Formula; Space group; Case; Functional; Remark; Result
SnNb2O6 (tin niobate); C2/c, no. 15; -; r2SCAN; -; "self-trapped electron level depth 0.91 eV; self-trapping energy E_ST for electrons 0.18 eV"
hafnium aluminum phosphide Hf4AlP; I422, no. 97; -; r2SCAN+rVV10; -; V/N 18.6 Å^3/atom
hafnium vanadium phosphide HfVP; Pnma, no. 62; (112) slab; r2SCAN; -; surface formation energy 2.26 J m-2
strontium bismuth arsenide Sr8Bi5As; I-4, no. 82; -; r2SCAN+rVV10; -; V/N 35.6 Å^3/atom
lanthanum bismuth oxide LaBiO3; R3c, no. 161; (12-32) slab; r2SCAN; -; surface formation energy 0.73 J m-2
Zr4PTe5; C2/m, no. 12; -; r2SCAN; -; "modulus of elasticity in shear 37 GPa; elastic modulus 91 GPa"
Pd13Al2 intermetallic; C2/m, no. 12; (13-2) slab; r2SCAN; -; surface formation energy 1.50 J m-2
copper beryllium gallium selenide CuBeGaSe3; Cc, no. 9; -; HSE06; -; computed energy band gap 2.10 eV
Cs8Cd7In8MoF48; Cm, no. 8; -; r2SCAN; the magnetic order is undecided; net magnetization 0.04 μ_B/atom
YSe2; Immm; -; r2SCAN+rVV10; -; ΔH_f -1.81 eV atom⁻¹
shandite Rh3Tl2S2; -; -; r2SCAN; -; "mass per unit volume 9.87 g/cm3; decomposition energy ΔE_d (compound minus competing phases) -23 meV/atom; cohesive energy 4.18 eV atom⁻¹; density of states at the Fermi energy 0.58 per eV per atom"
Ba3Ge2O7; I4/mmm; -; HSE06; -; computed energy band gap 2.71 eV
Ag2CdSnSe2S2; C2; -; r2SCAN+rVV10; -; computed energy band gap 0.39 eV
yttrium aluminum selenide YAlSe3; P21/c, no. 14; (100) slab; r2SCAN; -; surface formation energy 0.19 J m-2
magnesium manganese tungsten oxide Mg2MnWO6; R3, no. 146; -; PBE0; -; V/N 10.9 Å^3/atom
CaAg4Al2 intermetallic; I4/mmm, no. 139; -; r2SCAN; -; B_0 87 GPa
Gd2Rh2Pb intermetallic; Immm, no. 71; -; r2SCAN+rVV10; the magnetic order is undecided; net magnetization 2.84 μ_B/atom
Sr2Cd2Bi3; C2/m; -; r2SCAN+rVV10; -; "mass per unit volume 7.47 g/cm3; decomposition energy ΔE_d (compound minus competing phases) 2 meV/atom; cohesive energy 2.68 eV atom⁻¹; density of states at the Fermi energy 0.01 per eV per atom"
GdY2Ni9 intermetallic; R-3m, no. 166; -; r2SCAN; -; "highest magnetic moment on any atom 7.10 Bohr magnetons; saturation magnetic polarisation J_s 0.36 T; abs(P(E_F)) 36 %; lowest energy among non-FM spin configurations, referenced to FM -59 meV per magnetic atom"
LaCu2Sn2; P4/nmm; -; r2SCAN; -; relative area of the {001} form in the equilibrium morphology 2.4 %
CaPdSn2; Cmcm; -; r2SCAN; -; formation energy of the most stable exchange antisite pair 1.39 eV
VMoSi4; P2; -; r2SCAN; -; "mass per unit volume 5.55 g/cm3; decomposition energy ΔE_d (compound minus competing phases) 15 meV/atom; cohesive energy 5.28 eV atom⁻¹; density of states at the Fermi energy 0.35 per eV per atom"
niobium tungsten selenide Nb3WSe8; Cm, no. 8; -; r2SCAN+D4; the magnetic order is undecided; "highest magnetic moment on any atom 0.48 Bohr magnetons; saturation magnetic polarisation J_s 0.04 T; abs(P(E_F)) 92 %; lowest energy among non-FM spin configurations, referenced to FM 1 meV per magnetic atom"
Mn3Fe2 intermetallic; R-3m, no. 166; (01-15) slab; r2SCAN; -; surface formation energy 1.65 J m-2